{"formula": "initially unpassivated molybdenum (110) surface with chlorine adsorbed to an areal density of 1.2 atoms/nm²", "case": "surface unit cell of 0.84 nm²", "xc": "RPBE//r2SCAN+rVV10", "remark": "r2SCAN+rVV10 missed its lab check on level shifts", "surface work function [eV]": 4.35, "ΔΦ relative to the unmodified surface [eV]": -0.03}
{"formula": "bixbyite indium oxide", "case": "N_i defect, charge +3, C2 symmetry, atom: the defect's N, with 2 O as neighbours", "xc": "r2SCAN", "Einstein wavenumber ν̃_E in the stiffest direction with the remaining atoms held fixed [cm^-1]": 986, "ν̃_E (intermediate-stiffness axis, all other atoms fixed) [cm^-1]": 968, "lowest principal Einstein frequency of the atom with the rest of the lattice held fixed [cm^-1]": 414}
{"formula": "non-crystalline InGaZnO4", "case": "O atom (bonded to 1 In, 1 Ga and 2 Zn; 2.84 Å from the defect) at an O vacancy (charge +2; the missing O was bonded to 1 In, 1 Ga and 2 Zn; nearest metals Ga at 2.0 Å, Zn at 2.1 Å, Zn at 2.2 Å, In at 2.4 Å and Ga at 3.5 Å)", "xc": "LAK on r2SCAN geometries", "remark": "such values missed their lab check; a learned potential made the glass", "oxygen-17 quadrupolar coupling C_Q [MHz]": -2.86}
{"formula": "gas-phase dissociation Si(vinyl)F2 → Si(vinyl)F + F", "xc": "r2SCAN-D4//ωB97X-D3(BJ)", "remark": "not checked against measurements", "bond dissociation energy D_0 [eV]": 5.32}
{"formula": "NO on the hydroxylated (-111) facet of monoclinic-phase HfO2 bearing both terminal (2.3 nm⁻²) and bridging (2.3 nm⁻²) OH", "case": "undissociated, 0.76 molecules/nm²", "xc": "RPBE-D3//r2SCAN+rVV10", "remark": "not checked against measurements", "electronic adsorption energy ΔE_ads, exothermic negative [eV]": -0.38}
{"formula": "stepped 4H-SiC(000-1) surface with bilayer steps, H-terminated except at the reaction site", "case": "reaction SiH3CH3(g) → SiH2CH3* + H* (dissociative adsorption) at two neighbouring atoms of a step's edge (bare Si and bare Si), surface cell area 2.62 nm²", "xc": "rev-vdW-DF2//r2SCAN+rVV10", "remark": "r2SCAN+rVV10 missed its lab check on barriers; a barrierless path may exist; a spin crossing wasn't calculated; a structure isn't fully relaxed; its electronic state is in doubt", "transition state energy with respect to the isolated reactants [eV]": -0.34}
{"formula": "cubic ruthenium monosilicide", "sg": "Pm-3m, cubic", "case": "isolated [110] nanowire with a diameter of 0.78 nm, made, 16 atoms/cell, cell formula Ru8Si8", "xc": "RPBE on rescaled r2SCAN geometries", "remark": "this method missed its lab check on elements' work functions", "Φ [eV]": 4.37}
{"formula": "SiF4 on amorphous Al2O3 with 7.2 OH/nm²", "case": "undissociated, 0.90 molecules/nm²", "xc": "ωB97M-V//r2SCAN+rVV10", "remark": "not checked against measurements; one small patch, and a learned potential made the glass; the surface is metastable, as it has a lower form; a bond of the surface opens", "electronic adsorption energy ΔE_ads, exothermic negative [eV]": -1.22}
{"formula": "amorphous SiO2 with 4.1 OH per nm²", "case": "Ru atom (in a molecule with no bond to the surface; bonded to 7 C) of intact adsorbed tricarbonyl(1,3-cyclohexadiene)ruthenium, coverage 0.69 per nm²", "xc": "r2SCAN+rVV10", "remark": "one small patch, and a learned potential made the glass; the surface is metastable, as it has a lower form", "shortest Ru–C bond length [Å]": 1.86, "maximum bond distance r_max(Ru–C) [Å]": 2.23, "vertical offset Δz from the highest non-H atom of the pre-adsorption surface [Å]": 0.0}
{"formula": "clean (100)-oriented TiN surface", "case": "reaction Mo(MeCp)(CO)2(NO) → O* + C8H7MoNO2* (Mo(MeCp)(CO)2(NO) = dicarbonyl(methylcyclopentadienyl)(nitrosyl)molybdenum) at a full inhibitor layer of bis(dimethylamino)dimethylsilane (bound by SiMe2(NMe2)2 → SiC4H12N* + C2H6N*; 1.1 per nm²), less one molecule per cell,, lateral cell area 1.78 nm², under 10 Pa of gas", "xc": "transition-state theory on rev-vdW-DF2//r2SCAN+rVV10", "remark": "not checked against measurements; an unconfirmed saddle; its electronic state is in doubt; with estimated vibrations", "log₁₀ of the net reaction rate per surface site (s⁻¹) at 150 °C, side reactions ignored": 3.8, "log₁₀ of the net reaction rate per surface site (s⁻¹) at 250 °C, side reactions ignored": 3.3, "log₁₀ of the net reaction rate per surface site (s⁻¹) at 350 °C, side reactions ignored": 2.8}
{"formula": "an isolated pair of neutral Li and Be atoms", "case": "lowest electronic state found, relative to the separate atoms", "xc": "scalar-relativistic PBE0", "remark": "not checked against measurements", "V(r = 0.6 Å) [eV]": 33.69, "V(r = 0.7 Å) [eV]": 21.80, "V(r = 0.8 Å) [eV]": 15.16, "V(r = 0.9 Å) [eV]": 11.23, "V(r = 1 Å) [eV]": 8.727, "V(r = 1.1 Å) [eV]": 6.990}
{"formula": "trigonal Ni2Al3", "sg": "P-3m1, trigonal", "case": "stoichiometric composition", "xc": "r2SCAN + transition-state theory with r2SCAN vibrations", "remark": "this method missed its lab check on diffusion in compounds; leaves out a mechanism that could be faster; a lower path may exist", "in-plane (basal) diffusion activation energy Q at 300 °C for net transport of entire formula units (not tracer diffusion) [eV]": 3.63, "log10 of the mass-transport (not tracer) diffusion coefficient of whole formula units in cm²/s at 100 °C in the basal plane": -49.9, "log10 of the mass-transport (not tracer) diffusion coefficient of whole formula units in cm²/s at 300 °C in the basal plane": -32.8, "log10 of the mass-transport (not tracer) diffusion coefficient of whole formula units in cm²/s at 400 °C in the basal plane": -28.1, "frequency factor for net diffusion of entire formula units perpendicular to the c axis (not tracer diffusion) [cm²/s]": 0.1, "ΔV* of the net-transport diffusivity of whole formula units (not tracer), in the basal plane [atomic volumes]": 0.52}
{"formula": "amorphous HfO2 on amorphous SiO2 (model 2)", "case": "O atom (bonded to 1 Si at 1.65 Å and 2 Hf at 2.01 to 2.28 Å; 0.5 Å into the amorphous HfO2 from the interface) in a stack", "xc": "HSE06", "remark": "one small model of the interface", "ground-state IAO charge of O [e]": -0.83}
{"formula": "a-Si3N4 slab terminated by NH2 (4.3 nm⁻²) and NH (4.3 nm⁻²)", "case": "reaction N-H* + MoCl5 → N-MoCl4* + HCl at a full inhibitor layer of 2,2,6,6-tetramethyl-3,5-heptanedione (enol) (bound by Hthd + NH2* → C11H19O2* + NH3; 1.7 per nm²), 1.16 nm² surface unit cell", "xc": "optB88-vdW//r2SCAN+rVV10", "remark": "not checked against measurements; its edge-sharing tetrahedra may be unusually reactive; one patch of a glass that a learned potential made; the by-product is still bonded; the slab has a lower form", "energy of the byproduct-bound intermediate relative to the separated reactants [eV]": 0.84}
{"formula": "dissociation of adsorbed SiCl3CH3 into adsorbed SiCl2CH3 and Cl on the Ni/Si-terminated NiSi(111) surface", "xc": "harmonic transition-state theory on RPBE//rev-vdW-DF2", "log10 of the reverse rate constant in s⁻¹ at 300 °C, per site at unit coverages": -5.4, "log10 of the reaction probability per incident gas molecule at 300 °C": -14.3}
{"formula": "interstitial H in a stack of orthorhombic Hf0.5Zr0.5O2 between TiN(111) electrodes", "case": "1.8 Å from the terminating plane of the electrode at interface 1, density per area 6.3×10¹³ cm⁻²", "xc": "PBEsol", "remark": "one site in one model; not checked against measurements", "ΔEf at the gate-electrode Fermi level, H2 molecules as reference [eV]": -0.94}
{"formula": "clean Si(001)-2×1 at an in-plane strain of −3.0%", "case": "reaction P (second layer) + Si (top layer) → P (top layer) + Si (second layer) (direct exchange between the top two layers; the two bonded atoms swap places directly, with no adatom or vacancy to help), surface cell area 2.22 nm²", "xc": "HSE06-D3(BJ)//r2SCAN+rVV10", "remark": "not checked against measurements", "activation energy [eV]": 1.48, "reverse barrier height Eb,rev [eV]": 2.13}
{"formula": "the gas-phase reaction Mo(vtms)(CO)5 → Mo(CO)5 + SiMe3(vinyl)", "case": "vtms: vinyltrimethylsilane", "xc": "r2SCAN-D4//PBE0-D3(BJ)", "remark": "this method missed its lab check", "bond dissociation energy at 298 K (as an enthalpy) [kJ/mol]": 120.9}
{"formula": "aluminum on titanium's site in a stack of monoclinic HfO2(010) sandwiched between TiN(001) electrodes with 7.5 more oxygen atoms per nm²", "case": "outermost electrode layer at interface 1, site coordinated by 5 N + 1 O, 9.4×10¹³ cm⁻²", "xc": "HSE06", "remark": "one site in one model; only its sign was checked against measurements", "change in n-type Schottky barrier height, ΔSBH_n (positive with rising EWF) [eV]": 0.07}
{"formula": "CuAl2", "sg": "I4/mcm", "case": "free-standing 0.99 nm thick (110) film, 9 atomic layers, both faces Al-terminated and cut 1.35 Å above the next Al layer", "xc": "PBEsol on rescaled r2SCAN geometries", "density of states at the Fermi level [states/(eV atom)]": 0.387}
{"formula": "aluminum in place of an titanium atom in amorphous Ti35Al15N50", "case": "site average", "xc": "r2SCAN", "remark": "not checked against measurements; a learned potential made the glass; some hops end in hardly any well; sites were chosen for an easy hop of the host's atom", "migration barrier into a neighboring Ti vacancy [eV]": 0.46, "activation energy offset from titanium self-diffusion by vacancy hopping (migration energy difference minus vacancy binding energy) [eV]": -0.25}
{"formula": "*AlH(N(CH3)3) → *Al(N(CH3)3) + *H step on iridium (111)", "xc": "r2SCAN+rVV10//rev-vdW-DF2", "remark": "the same calculation in rev-vdW-DF2 missed its lab check; a bond is so stretched that an adsorbate may be little more than its pieces", "reaction barrier measured from the adsorbed reactant [eV]": 0.17}
{"formula": "gallium phosphide", "case": "Mo_Ga defect, in the q = -1 charge state", "xc": "r2SCAN", "Mo–P distance to the 4 nearest P neighbors [Å]": 2.33, "spring constant along the Mo–P axis for each of the 4 nearest P atoms [eV/Å²]": 10.3}
{"formula": "the gas-phase dissociation MoBr(CO)3 → Mo(CO)3 + Br", "xc": "ωB97M-V//ωB97X-D3(BJ)", "remark": "not checked against measurements", "bond dissociation energy D_0 [eV]": 3.12}
{"formula": "pair of neutral N and Cr atoms in vacuum", "case": "lowest electronic state found, head-on collision, vs. center-of-mass energy", "xc": "scalar-relativistic PBE0", "remark": "not checked against measurements", "apsis of the collision at 1 eV [Å]": 1.211, "apsis of the collision at 3 eV [Å]": 1.162, "apsis of the collision at 10 eV [Å]": 1.052, "apsis of the collision at 30 eV [Å]": 0.900, "apsis of the collision at 100 eV [Å]": 0.713, "apsis of the collision at 300 eV [Å]": 0.540}
{"formula": "hexagonal zinc oxide", "sg": "P6_3mc, hexagonal", "case": "interstitially incorporated hydrogen at the prismatic fault with (11-20) habit plane, 1/2[1-101] shift, net charge +1 in units of the elementary charge", "xc": "HSE06 on r2SCAN geometries", "remark": "not checked against measurements", "defect–fault interaction energy at the energetically preferred fault site, negative if attractive [eV]": -0.679}
{"formula": "cyclo[CCCH(O)CHCHCH] surface species on ruthenium (10-15)", "xc": "r2SCAN+rVV10//rev-vdW-DF2", "remark": "the same calculation in rev-vdW-DF2 missed its lab check", "E_form (ref. H2O(g), CH4(g), H2(g)) [eV]": 5.92}
{"formula": "bare W(110)", "case": "tetrakis(ethylmethylamido)hafnium adsorbed on a full inhibitor layer of bis(dimethylamino)dimethylsilane (bound by SiMe2(NMe2)2 → SiC4H12N* + C2H6N*; 1.3 per nm²), 1.48 nm² cell, gas at 10 Pa", "xc": "transition-state theory on optB88-vdW//r2SCAN+rVV10", "remark": "not checked against measurements; with estimated vibrations", "log10(θ) at adsorption-desorption equilibrium for the intact molecule, 250 °C, reactions ignored": -7.2}
{"formula": "wurtzite-structure Al0.67Sc0.33N containing 8.33 at.% magnesium and 8.33 at.% silicon relative to total cations", "case": "zero stress, one Al24Sc16Si4Mg4N48 special quasirandom structure (SQS)", "xc": "r2SCAN", "remark": "the same calculation in r2SCAN+rVV10 missed its lab check", "kt² [%]": 20.8}
{"formula": "amorphous In-Ga-Zn oxide (In:Ga:Zn = 1:3:6)", "case": "Zn atom (bonded to 5 O; 3.78 Å from the defect) at an O vacancy (charge +2; the missing O was bonded to 1 In, 2 Ga and 1 Zn; nearest metals Zn at 2.3 Å, In at 2.6 Å, Ga at 2.8 Å, Ga at 2.9 Å and Ga at 3.1 Å)", "xc": "HSE06 on r2SCAN geometries", "remark": "such values missed their lab check; a learned potential made the glass", "zinc-67 quadrupolar coupling C_Q [MHz]": 26.2}
{"formula": "a-In–Ga–Zn–O with cation ratio In:Ga:Zn = 1:1:2", "case": "O atom (bonded to 1 In, 1 Ga and 1 Zn at 1.84 to 2.09 Å), sample 1, generated by quenching, no defect introduced", "xc": "r2SCAN", "remark": "such values missed their lab check; a learned potential made the glass", "oxygen-17 quadrupolar coupling C_Q [MHz]": 5.93, "EFG tensor asymmetry": 0.09}
{"formula": "gallium nitride", "case": "Rh_Ga defect, total magnetic moment 2 μB for q = 0 and 3 μB for q = -1", "xc": "r2SCAN", "remark": "this method missed its lab check", "(-/0) charge transition level above the VBM [eV]": 1.65, "(-/0) charge transition level below the CBM [eV]": 0.72}